Simulation summary

| Formula | Symmetry | System | Method | Remark | Result |
|---|---|---|---|---|---|
| Ge | Fd-3m, cubic | 1/2[1-10](111) slip, shuffle plane, 3% compression along the slip-plane normal, work done against that constant stress included | PBEsol on r²SCAN geometries | not checked against measurements | γ_us (normal relaxation only) 1218 mJ/m² |
| wurtzite ZnO | - | silicon–nitrogen defect pair (Si_Zn–N_O), charge +1, atom: N with 1 Si at 1.69 Å and 3 Zn at 1.99 Å, part of the defect | HSE06 ΔSCF on r²SCAN geometries | such values missed their lab check | ΔE_B(N 1s) relative to N_O (q = -1) 2.03 eV |
| appearance of O⁺ from gaseous WOCl2 under electron impact (co-products: WCl2 + 2 e⁻) | - | - | CCSD(T)//ωB97X-D3(BJ) | not checked against measurements; a large triples correction; a ground state's spin is unsure | thermodynamic threshold energy at 0 K 21.22 eV |
| short-circuited Mo(110)/Hf0.5Zr0.5O2(001)/Mo(110) capacitor with a polar Pca2_1 film | - | 8 cation planes thick, ordered alloy, bcc Mo strained to fit the film, single domain, polarization counted from cubic fluorite, with Si in place of all the outermost cations at its top interface, at the top electrode | TASK on r²SCAN+rVV10 geometries | the same calculation in r2SCAN+rVV10 missed its lab check; an interface reacted; includes any change in the interface's bonding | ΔΦ_B for electrons (P away from electrode − P toward electrode) 0.69 eV |
| aqueous cleavage of the Zn-O bond of Zn(OH)(H2O)2-OZn(OH)(H2O)2 (a cluster model of an oxide of In, Ga, Zn or Sn, such as IGZO or ITO) by two HF | - | microsolvated by 3 additional H2O, c(preassociated etchant) = 1 mol/L, entering ligand first adds to the metal center | ωB97M-V/C-PCM//B3LYP-D4 | this method missed its lab check; the metal has fewer neighbors than in many solids, so may react far more easily than its film; the metal may hold too few waters; ωB97M-V's barriers on metals are below measured ones; forms with a further bridge, which can be much lower, were left out | Gibbs free energy barrier at 25 °C (largest rise from the reactants or any preceding minimum, including off-path minima) 37.8 kJ mol⁻¹; log10 of the pseudo-first-order Eyring rate constant per bond in s⁻¹ at 25 °C and 1 mol/L preassociated etchant 6.2 |
| wurtzite GaN | P6_3mc, hexagonal | beryllium interstitial defect (Be_i), ground-state structure at each charge state q | DD-r²SCAN | not checked against measurements | relaxation volume of the defect with charge +2, electron chemical potential at the VBM 6.9 Å^3; relaxation volume (charge state +2, electron reservoir at the CBM) 18.9 Å^3; formation energy shift per percent of tensile biaxial (001) strain, q = +2, at E_F = E_V -133 meV/%; formation energy change per unit tensile strain under [100] uniaxial stress, q = +2, E_F at the valence band maximum -45 meV/% |
| elementary step CFO* + * → CF* + O* on Rh(211) | - | - | RPBE//rev-vdW-DF2 | - | barrier height from the adsorbed reactant to the transition state 1.64 eV |
| CH3NCH2CHN(CH3)CH3* → CH3NCH2CHN(CH2)CH3* + H* on Ni/Si-terminated NiSi(111) | - | - | r²SCAN+rVV10//rev-vdW-DF2 | not checked against measurements | reaction energy relative to isolated adsorbed species, without coadsorbate interactions -0.33 eV |
| amorphous In-Ga-Zn-O (In:Ga:Zn = 3:1:1) | - | O atom (bonded to 4 In; 2.82 Å from the defect) at an O vacancy (charge +2; the missing O was bonded to 3 In and 1 Ga; nearest metals Ga at 2.1 Å, In at 2.5 Å, In at 2.5 Å, In at 2.7 Å and In at 3.3 Å) | r2SCAN | such values missed their lab check; a learned potential made the glass | C_Q(¹⁷O) 3.59 MHz; EFG asymmetry parameter η 0.77 |
| aqueous [SbCl5]²⁻ | - | square pyramidal, singlet | ωB97M-V/SMD//B3LYP-D4 with no outer waters | - | WBI_min(Sb–Cl) 0.44; largest Sb–Cl Wiberg bond order 0.74 |
| m-ZrO2(-111) hydroxylated with 4.5 bridging OH nm⁻² | - | reaction O-H* + HfCl4 → O-HfCl3* + HCl at a full inhibitor layer of butanal (bound by butanal + H* → C4H9O*; 3.0 per nm²), less one molecule per cell,, cell footprint 1.33 nm² | rev-vdW-DF2//r²SCAN+rVV10 | not checked against measurements; from a constrained structure, not a true saddle; the true top may be higher | transition-state level, with the zero of energy at the separated reactants -2.02 eV; activation barrier relative to the adsorbed state 0.45 eV; ΔE_TS, inhibited minus uninhibited surface, each at its best site -0.06 eV |
| reaction Ti(CH3CH(CH3)OH)(CH3CH(CH3)O)3(NH)* → Ti(CH3CH(CH3)O)3(NH)* + CH3CH(CH3)OH* on N/Ti-terminated TiN(100) | - | - | rev-vdW-DF2 | this method missed its lab check | barrier height from the adsorbed reactant to the transition state 0.42 eV |